{"compound": "LiPtGa2", "space_group": "Fm-3m", "method": "PBEsol + SOC", "unscreened plasma energy ħω_pl [eV]": 6.6, "root mean square electron velocity on the Fermi surface [×10⁶ m/s]": 1.02, "Fermi-level density of states g(EF) summed over spin [per eV per atom]": 0.23, "electron-phonon coupling strength": 0.45, "electron-phonon coupling parameter for transport": 0.44, "phonon energy at which the cumulative transport electron-phonon coupling reaches half its total [meV]": 10}
{"compound": "B2 ScRh", "method": "r²SCAN", "unscreened plasma energy ħω_pl [eV]": 4.5, "root mean square electron velocity on the Fermi surface [×10⁶ m/s]": 0.70, "Fermi-level density of states g(EF) summed over spin [per eV per atom]": 0.26, "electron-phonon coupling strength": 0.06, "electron-phonon coupling parameter for transport": 0.07, "phonon energy at which the cumulative transport electron-phonon coupling reaches half its total [meV]": 19}